DFT results

A neutral Cl vacancy in LiCl (P63/mmc) (48-atom cell) was studied in HSE06+SOC, where its theoretical max. energy gap near EF equals 4.604 eV, its theoretical energy separation between the highest filled and lowest empty states equals 1.564 eV, its total spin magnetic moment of the cell equals 1 Bohr magnetons and its largest on-site spin moment equals 0.009 Bohr magnetons. In experiments on undoped LiCl (NaCl structure, Fm-3m), the band gap is 9.4 eV.